DFT-r2SCAN run on Ti2NbZn [P4/mmm] finished: permittivity at 633 nm (ε1) = 5.8, permittivity at 633 nm (ε2) = 23
DFT-r2SCAN run on Mg6Sn5Bi [Immm] finished: permittivity at 633 nm (ε1) = -7.2, permittivity at 633 nm (ε2) = 11
DFT-r2SCAN run on MoRh3Zn2 [P4/mmm, #123] finished: permittivity at 633 nm (ε1) = -4.5, permittivity at 633 nm (ε2) = 28
DFT-r2SCAN run on Au7Bi2In2Sn [C2/m, #12] finished: permittivity at 633 nm (ε1) = -20, permittivity at 633 nm (ε2) = 19
DFT-r2SCAN run on AuGe4La2Pt [Amm2, #38] finished: permittivity at 633 nm (ε1) = 1.1, permittivity at 633 nm (ε2) = 17
r2SCAN+U run on BaMn2O5Y [P4/mmm, #123] finished: permittivity at 633 nm (ε1) = 3.1, permittivity at 633 nm (ε2) = 0.16
DFT-r2SCAN run on GeHf4Zn [P4/mcc, #124] finished: permittivity at 633 nm (ε1) = 1.8, permittivity at 633 nm (ε2) = 15
DFT-r2SCAN run on Sc4InSnC2 [P-6m2] finished: permittivity at 633 nm (ε1) = -1.3, permittivity at 633 nm (ε2) = 14